Computed values

When Mo1 O4 Zr1 [C2/m] is calculated with r²SCAN+U, the mean atomic volume is 12.3 Å3/atom.
We ran r²SCAN on Eu2MgWO6 [I4/m] and found that its mean atomic volume is 12.2 Å3/atom.
We ran r²SCAN on Ba1 Mg11 Pd1 [C2/m] and found that its mean atomic volume is 24.0 Å3/atom.
When TaAuZn [P4/nmm] is calculated with r²SCAN, the mean atomic volume is 16.4 Å3/atom.
When Cl6 Mg1 Sr2 [P21/c] is calculated with r²SCAN+rVV10, the mean atomic volume is 24.9 Å3/atom.
We ran r²SCAN on Ga4 La3 [Immm] and found that its mean atomic volume is 26.3 Å3/atom.
When Cr1 Ga1 Rh1 Ru1 [F-43m] is calculated with r²SCAN, the mean atomic volume is 13.4 Å3/atom.
When Ga1 Sc1 Sr1 [P4/nmm] is calculated with r²SCAN, the mean atomic volume is 28.0 Å3/atom.
We ran r²SCAN on Fe13 Ni3 [Amm2] and found that its mean atomic volume is 11.6 Å3/atom.
When Mn1 Rh5 Ti6 [Cmmm] is calculated with r²SCAN, the mean atomic volume is 14.4 Å3/atom.
We ran r²SCAN on Ba5 F1 Si3 [I4/mcm] and found that its mean atomic volume is 33.1 Å3/atom.
When Ba2IrF8 [C2/m] is calculated with r²SCAN, the mean atomic volume is 18.1 Å3/atom.
When Ga1 Ir1 La1 [Pnma] is calculated with r²SCAN, the mean atomic volume is 20.9 Å3/atom.
When Ir1 Ni1 Rh1 Sc1 [Pmmm] is calculated with r²SCAN, the mean atomic volume is 14.1 Å3/atom.
When Cs3 Dy1 La2 Se6 [C2/m] is calculated with r²SCAN+rVV10, the mean atomic volume is 34.4 Å3/atom.
We ran r²SCAN on Cu1 Ge2 In3 La3 [P-62m] and found that its mean atomic volume is 24.8 Å3/atom.
When Cu1 Pd2 Se2 [Ibam] is calculated with r²SCAN, the mean atomic volume is 16.8 Å3/atom.
When Mo1 V3 Zr2 [R-3m] is calculated with r²SCAN, the mean atomic volume is 17.0 Å3/atom.
When Au2 Fe1 [C2/m] is calculated with r²SCAN, the mean atomic volume is 15.9 Å3/atom.
When Nb15 Ti1 [Pm-3m] is calculated with r²SCAN, the mean atomic volume is 18.0 Å3/atom.
When Ca1 Cu1 F6 Na2 [P21/c] is calculated with r²SCAN+U, the mean atomic volume is 12.9 Å3/atom.
When In1 La1 Mg1 Te3 [Cmcm] is calculated with r²SCAN+rVV10, the mean atomic volume is 34.8 Å3/atom.
We ran r²SCAN+U on La1 Mo1 O4 [Cmcm] and found that its mean atomic volume is 15.2 Å3/atom.
When In1 S5 Sr2 Tb1 [Cmc21] is calculated with r²SCAN, the mean atomic volume is 24.5 Å3/atom.
We ran r²SCAN on Zr5Ru4Au [P4/mmm] and found that its mean atomic volume is 17.9 Å3/atom.
When C14H26Cl4Hg2N2O4P2S2 [P-1] is calculated with r²SCAN+rVV10, the mean atomic volume is 11.4 Å3/atom.
We ran r²SCAN on Co1 La2 Ni3 P4 [P-4m2] and found that its mean atomic volume is 15.4 Å3/atom.
We ran r²SCAN on Ba13 Ca3 [Amm2] and found that its mean atomic volume is 62.1 Å3/atom.
We ran r²SCAN+rVV10 on Br8 In2 K1 Na1 [I-4m2] and found that its mean atomic volume is 37.3 Å3/atom.
When Ba1 O6 Rh2 [P-31m] is calculated with r²SCAN, the mean atomic volume is 14.7 Å3/atom.
When Ba4 Cr1 La1 O15 Ti4 [Cmmm] is calculated with r²SCAN+U, the mean atomic volume is 12.6 Å3/atom.
When Ag2 Al3 Sr2 [C2/m] is calculated with r²SCAN, the mean atomic volume is 24.1 Å3/atom.